Calculated properties

RbCdHg3As3 (Pmm2, #25) was studied in LAK (remark: doubtful: it includes the strain energy of another functional's geometry), where its energy of mixing from RbHg4As3 and RbCd4As3 in the P4/mmm structure equals 34.16 meV/atom.